Calculations on Nb3C2 in P4/mbm, tetragonal with PET-MAD-S 1.6 (machine-learned potential) (remark: without LO-TO splitting) yield a highest Γ-point phonon frequency of 530 cm⁻¹.